GGA-PBE run on PbFCl-type SrFBr, -2% uniaxial strain along [110] finished: strain energy Es = 1.391 meV atom⁻¹, applied uniaxial stress (σ > 0 for tension) = -0.976 GPa
rigid-ion Morse (force field) run on rutile SnO2 [P42/mnm], +1% biaxial strain in the (001) plane finished: strain energy Es = 3.011 meV atom⁻¹, average in-plane stress (σxx + σyy)/2 (tensile > 0) = 3.957 GPa
GGA-PBE run on ordered In0.5Ga0.5N [Pmn21, no. 31], +2% biaxial strain in the (001) plane finished: strain energy Es = 9.744 meV atom⁻¹, average in-plane stress (σxx + σyy)/2 (tensile > 0) = 5.626 GPa
PBE+D3(BJ) run on GeSi2O6 [C222], -0.75% uniaxial strain along [001] finished: strain energy Es = 0.172 meV atom⁻¹, applied uniaxial stress (σ > 0 for tension) = -0.483 GPa
GGA-PBE run on Li2HfMoO6 [C2], -2.4% biaxial strain in the (010) plane finished: strain energy Es = 6.261 meV atom⁻¹, average in-plane stress (σxx + σyy)/2 (tensile > 0) = -3.159 GPa
PET-OMat-S (machine-learned potential) run on rock-salt NaH, -1.2% uniaxial strain along [001] finished: strain energy Es = 0.247 meV atom⁻¹, applied uniaxial stress (σ > 0 for tension) = -0.486 GPa
GGA-PBEsol run on HgInAlTe4 [I-4], -1.2% uniaxial strain along [110] finished: strain energy Es = 0.763 meV atom⁻¹, applied uniaxial stress (σ > 0 for tension) = -0.581 GPa
GGA-PBE run on NiSb2Te4, two-dimensional crystal, +3% biaxial strain in its plane (remark: doubtful) finished: strain energy Es = 12.43 meV atom⁻¹
PET-OMat-S+D3(BJ) (machine-learned potential) run on ZnTiO3 [Pna21], +3% biaxial strain in the (001) plane, other dimensions held finished: strain energy Es = 17.75 meV atom⁻¹, average in-plane stress (σxx + σyy)/2 (tensile > 0) = 8.248 GPa
non-SCC DFTB (tight binding) run on SiO2 [Ama2, no. 40], -2% biaxial strain in the (100) plane finished: strain energy Es = 2.424 meV atom⁻¹, average in-plane stress (σxx + σyy)/2 (tensile > 0) = -1.368 GPa
MACE-MPA-0 (machine-learned potential) run on alpha-Si3N4 [P31c, no. 159], -2.25% biaxial strain in the (0001) plane, other dimensions held finished: strain energy Es = 18.66 meV atom⁻¹, average in-plane stress (σxx + σyy)/2 (tensile > 0) = -12.95 GPa
GFN1-xTB (tight binding) run on WS2, two-dimensional crystal, -1.5% biaxial strain in its plane finished: strain energy Es = 6.003 meV atom⁻¹, mean in-plane 2D stress (positive = tensile) = -2.225 N/m